Formula; Case; Method; Remark; Lowest segregation energy, referenced to a substitutional site in bulk NiAl (negative values favour segregation) [eV]
Zn substituting for Ni at the Σ5 (310)[001] symmetric tilt grain boundary in NiAl with the CsCl structure; solute concentration at the boundary of 1 atom/0.78 nm²; DFT (r2SCAN); not checked against measurements; -0.64